The reaction Ge-O + HCl → Ge-Cl + H-O of one molecule with one Ge-O bond in amorphous GeO2 network (at one 1.74 Å bond picked as typical, with the attacked Ge bonded to 4 O, and the leaving O to 2 Ge at an angle of 127° to the bond) was studied in r²SCAN+rVV10 (remark: this method missed its lab check on reaction energies; a learned potential made the glass; the attacked bond doesn't fully break), where its overall reaction energy from the free gas molecule and guest-free glass to the product (negative if downhill) equals 0.20 eV.

One H2 molecule in amorphous MgAl2O4 network (at one cell's lowest site, centred 2.45 Å from the nearest atom of the undisturbed glass, closest contact H to O 2.28 Å) was studied in PBE0-D3(BJ) on r²SCAN+rVV10 geometries (remark: not checked against measurements; a learned potential made the glass), where its solution energy (relative to the free gas, negative if bound) equals 0.07 eV.

Within r2SCAN, an O atom (bonded to 1 In, 1 Ga and 1 Zn; 3.82 Å from the defect) at an O vacancy (charge 0; the missing O was bonded to 1 In and 2 Ga; nearest metals In at 1.6 Å, Ga at 1.8 Å, Ga at 2.1 Å, In at 2.9 Å and In at 3.6 Å) in amorphous indium gallium zinc oxide with an atomic ratio of In:Ga:Zn = 2:3:1 (remark: not checked against measurements; a learned potential made the glass; with the core hole its sign may differ) is found to have an initial-state oxygen 1s core-electron binding energy minus its mean value in the film without defects of -0.21 eV and a change in the atom's initial-state O 1s binding energy on introducing the defect of -0.21 eV.

Within ωB97M-V//ωB97X-D3(BJ), the reaction of SiClI3 with HI to form SiI4 and HCl in the gas phase (remark: this method missed its lab check on activation energies) is found to have an activation enthalpy at 298 K relative to the separated reactants on the singlet surface of 179.9 kJ/mol.

Within r2SCAN, Cd replacing Ga at a screw-type threading dislocation with a c-type Burgers vector in GaN (P63mc) (Burgers vector [0001], line along [0001], lowest core structure found, one defect per 10.4 Å of line) (remark: not checked against measurements) is found to have a (0/-1) transition level above the bulk valence band maximum for the defect at the dislocation core of 1.24 eV and a charge transition level ε(0/-1) in the bulk, relative to the VBM of 0.22 eV.

Ge on Si's site next to O on C's site in 4H-SiC (P63mc) (in its lowest form at each charge) was studied in r2SCAN (remark: not checked against measurements), where its P_min (q = 0), lowest principal value of the elastic dipole tensor P_ij (P > 0 for expansion) equals -4.6 eV, its second-largest principal component of the elastic dipole tensor for charge state 0 (positive if the defect expands the lattice) equals 7.1 eV and its maximum eigenvalue of the elastic dipole tensor P_ij for q = 0 (positive = expansive) equals 20.2 eV.

F at a vacancy trap on the N sublattice of NV (P-6m2) (F next to 6 V and 8 N) was studied in r2SCAN (remark: rough, from a coarse k-mesh), where its relaxation volume ΔV_rel equals 2.5 Å3.

C on N's site next to interstitial H in wurtzite AlN (P63mc) (charge +4, C1 symmetry, local vibrational mode: the 2nd highest of 4, a bend or wag of H across its bond to C) was studied in RPBE at r²SCAN's lattice (remark: the structure may be metastable in r2SCAN), where its harm. freq. equals 1309 cm^-1.

The reaction O-SiH2(NHtBu)* + NH2 → O-SiH(NHtBu)* + NH3 (hydrogen abstraction by a radical; following O-H* + SiH2(NHtBu)2 → O-SiH2(NHtBu)* + tBuNH2; the grafted Si is bonded to one O of the surface) on α-cristobalite SiO2(101) slab with 4.9 single Si–OH groups per square nanometer of surface (1.63 nm² cell) was studied in transition-state theory on HSE06-D3(BJ)//r²SCAN+rVV10 with a ωB97M-V cluster correction (remark: not checked against measurements; depends by tenths of an eV on whether the radical is hydrogen-bonded; depends on whether the radical takes a hydrogen bond), where its log10 reaction rate (s⁻¹ per free site, from the gas, 1 Torr, 100 °C) equals 2.0, its log10 reaction rate (s⁻¹ per free site, from the gas, 1 Torr, 200 °C) equals 2.4, its log10 reaction rate (s⁻¹ per free site, from the gas, 1 Torr, 300 °C) equals 2.6, its log10 reaction rate (s⁻¹ per free site, from the gas, 1 Torr, 400 °C) equals 2.8, its log10(k_f/s⁻¹) at 100 °C starting from the adsorbed pre-reaction complex equals 6.1 and its log10(k_f/s⁻¹) at 200 °C starting from the adsorbed pre-reaction complex equals 7.6.

Within RPBE on rescaled PBEsol geometries, the step along [-12-10] (that of faces tilted towards (0001)) on the (10-11) surface of Co (P63/mmc) (unreconstructed, terrace ending in a close pair of planes, one layer high, from the vicinal (30-34) surface with terraces 14.5 Å wide, lowest-energy edge termination in PBEsol, whose least coordinated atom is Co with 7 neighbours) (remark: the same calculation in r2SCAN+rVV10 missed its lab check; depends on the convention for the terraces' area, here their perpendicular projection) is found to have a ledge formation energy per edge repeat unit of 198 meV and a formation energy per unit length of step edge of 78.6 meV/Å.

An O atom (bonded to 1 In and 3 Zn; 3.39 Å from the defect) at an O vacancy with one H 2.3 Å away (charge -1; as H on metal; the missing O was bonded to 1 In and 4 Zn; the metals nearest to the vacant site are Zn at 1.5 Å, Zn at 1.7 Å, Zn at 2.0 Å, Zn at 2.4 Å and In at 2.4 Å) in amorphous In-Zn oxide (In:Zn = 1:5) was studied in r2SCAN (remark: not checked against measurements; a learned potential made the glass; it may ionize in a larger cell; metals trap two of the electrons, and in HSE06 such forms are almost never as stable as charge +1; without the cell's charged background, about 0.2 eV higher per unit of positive charge; with the core hole its sign may differ), where its initial-state oxygen 1s core-electron binding energy minus its mean value in the film without defects equals 0.53 eV and its change in the atom's initial-state O 1s binding energy on introducing the defect equals -0.05 eV.

an H interstitial near the interface of pseudomorphic Al0.25Ga0.75As with GaAs(001) (0.1 Å into the GaAs from interface 1, bonded to 1 As + 1 Ga at charge +1, bonded to 1 Ga at charge -1) was studied in HSE06 (remark: one site in one model), where its net spin magnetic moment in charge state +1 equals 0.00 μ_B, its d_min of the H atom (bond to As, q = +1) equals 1.527 Å and its IAO partial charge on H (charge state +1) equals -0.05 e.

Within DD-PBE0 on HSE06 geometries, the Al_{La}–H_{i} pair in A-type La2O3 (charge 0, spin 1/2, about C1 symmetry, nucleus: La with 7 O at 2.33 to 2.76 Å, 6.75 Å from the atom with the most spin) (remark: this charge is never the stable one; the cell is far too small for this state) is found to have a local spin population from Voronoi analysis of 0.005 electrons.

The N_{O}–Sc_{Hf} pair in polar orthorhombic HfO2 (Pca21) (charge +3, spin 1/2, on the O site with 3 Hf at a mean 2.10 Å, about C1 symmetry, nucleus: Hf with 7 O at 2.08 to 2.30 Å, 3.05 Å from the atom with the most spin) was studied in DD-PBE0 on HSE06 geometries (remark: the electron may be partly the host's own; the isotropic part lacks core polarization), where its ¹⁷⁷Hf Fermi contact hyperfine interaction equals 26.6 MHz and its ¹⁷⁷Hf anisotropic hyperfine parameter b (A∥ = a + 2b) equals 3.34 MHz.

Within ωB97M-V/SMD//B3LYP-D4, the aqueous cleavage of the Zn-O bond of Zn(OH)(H2O)2-OIn(OH)2(H2O) (a cluster model of an oxide of In, Ga, Zn or Sn, such as IGZO or ITO) by HF with H3O⁺ (3 further explicit waters, etchant at 1 mol/L, its parts already together, a path on which the metal first binds the new group) (remark: this method missed its lab check; includes the metal's uptake of water; the metal may hold too few waters; forms with a further bridge, which can be much lower, were left out) is found to have an electronic energy of the second transition state (Zn–O bond breaking) with respect to the isolated reactants of -160.5 kJ/mol.

The Nb_{Cd} defect in zinc-blende CdTe (net spin 1 μB at charge +2 and 2 μB at charge +1) was studied in DD-r²SCAN (remark: such values missed their lab check), where its luminescence band width at 0 K for capture of an electron by the defect with charge +2 equals 0.15 eV.

Within HSE06 ΔSCF, an O atom (bonded to 3 Al at 1.75 to 1.93 Å; 1.2 Å from the defect's centre; 3.1 Å into the amorphous Al2O3 from the interface) at an O vacancy (charge +2; 3.1 Å into the amorphous Al2O3 from the interface) in a stack of amorphous HfO2 on amorphous Al2O3 (remark: atoms' shifts narrowly missed their lab check; one small model of the interface; atoms move off their sites; the defect has rebonded away from its first site) is found to have a core-level shift (CLS) of O 1s from its mean binding energy inside the pristine (defect-free) amorphous Al2O3 of 1.15 eV.

An O atom (bonded to 2 In, 1 Ga and 1 Zn; 2.97 Å from the defect) at an O vacancy (charge 0; the missing O was bonded to 2 Ga and 1 Zn; nearest metals Zn at 1.3 Å, Ga at 1.5 Å, Ga at 2.9 Å, Ga at 3.2 Å and Ga at 3.3 Å) in amorphous indium gallium zinc oxide with an atomic ratio of In:Ga:Zn = 1:4:1 was studied in HSE06 on r²SCAN geometries (remark: such values missed their lab check; a learned potential made the glass), where its ¹⁷O quadrupole coupling C_Q (eQV_zz/h) equals -2.21 MHz.

Within r2SCAN, a Si vacancy near the SiO2/4H-SiC(1-100) interface (2.8 Å into the 4H-SiC from interface 1, at a site bonded to 4 C) (remark: one site in one model; the defect moves or rebonds away from this site; the same calculation in HSE06 missed its lab check) is found to have an ε(+2/+1) − E_VBM, 4H-SiC of 0.78 eV and an ε(+1/-1) − E_VBM, 4H-SiC of 1.37 eV.

Within rev-vdW-DF2 with HSE06 band edges, interstitial Pd in Al8SbAs7 (F-43m) (an ordered alloy, with the pure elements as reservoirs) (remark: a lower state may be missing; not checked against measurements) is found to have a formation energy for E_F in the middle of the band gap of 0.76 eV and a ground-state defect charge for E_F − E_V = E_g/2 of 0.00 e.

Within ωB97M-V/SMD//B3LYP-D4 with no outer waters, Pd(C3H4N2)2(H2O)2²⁺ (aq) (square planar, singlet, ligand bound by 2 ring N, protonated at ring N ×2; ligand, in any protonation state: pyrazole) is found to have a HOMO energy of -9.969 eV, a LUMO level (possibly a diffuse orbital) of -0.442 eV, a gas-to-solution transfer energy (continuum solvent model) of -788.3 kJ/mol and a molecular dipole moment referenced to the center of mass of 7.73 D.

Within r²SCAN+rVV10, the etch step (*Si)SiHF2 + H(g) → *Si• + SiH2F2(g) (H• breaking the last Si-Si back bond) on Si(111) capped by a monolayer of H, one on each topmost Si (1.15 nm² cell) (remark: this method missed its lab check on barriers; no saddle was found; semilocal DFT tends to lower or remove radicals' barriers) is found to have a reaction barrier with respect to the path's starting point of 0.00 eV and a maximum energy climb along the path through desorption, from any state to a later one of 0.20 eV.

A surface Al atom (bonded to F and 2 O, and to C of the adsorbate; 1.1 Å below the adsorbate-free surface's top heavy atom) beside reacted CF2 (split into CF (on Al and O) and F (on Al)) on amorphous Al2O3 surface with F at an areal density of 7.2 atoms/nm² (coverage 0.90 per nm²) was studied in r²SCAN ΔSCF on r²SCAN+rVV10 geometries (remark: its lab check passed, but had no case like this; one small patch, and a learned potential made the glass; the surface is metastable, as it has a lower form; other products may be lower), where its ΔE_B(Al 2p3/2) relative to the substrate line equals -0.61 eV, its initial-state Al 2p3/2 chemical shift referenced to the substrate signal equals -1.02 eV and its Al 2p3/2 final-state shift vs. the substrate line equals 0.41 eV.

Within LAK on r²SCAN geometries, an O atom (bonded to 1 Ga and 2 Zn; to 1 Ga and 3 Zn without the defect; 3.72 Å from the defect) at interstitial H (charge -1; as H on metal; nearest metals Ga at 1.6 Å, Zn at 2.3 Å, Zn at 2.4 Å, Ga at 2.7 Å and Zn at 3.1 Å) in amorphous indium gallium zinc oxide with an atomic ratio of In:Ga:Zn = 1:3:2 (remark: such values missed their lab check; a learned potential made the glass; usually not the lowest form at this charge) is found to have a ¹⁷O quadrupole coupling C_Q (eQV_zz/h) of 3.71 MHz.